DFT results

the reaction MoO2I2* → MoOI2* + O* on Mo(321) precovered with 7.2 CH3 per nm², 1.11 nm² cell by harmonic transition-state theory on RPBE//rev-vdW-DF2 (remark: the saddle has no imaginary mode on a rigid slab; the layer rearranges into a higher form than its reference, and a lower one may exist; the search may have missed a lower arrangement of the layer; may be too fast, as any rise to the separated fragments isn't counted) -> common logarithm of the reaction probability per surface collision from the gas phase at 300 °C, layer blocking not included -5.7